DFT results

C16H12I2N4 (P21/c, monoclinic) was studied in r2SCAN+rVV10, where its ΔE_f equals 0.1 eV atom⁻¹.
KSnH (P21/m, monoclinic) was studied in r2SCAN+rVV10, where its ΔE_f equals -0.3 eV atom⁻¹.
Ag2Bi2NpS6 (C2/m) was studied in r2SCAN+rVV10, where its ΔE_f equals -0.7 eV atom⁻¹.
Within r2SCAN+rVV10, C13H10FNO (P-1) is found to have a ΔE_f of -0.2 eV atom⁻¹.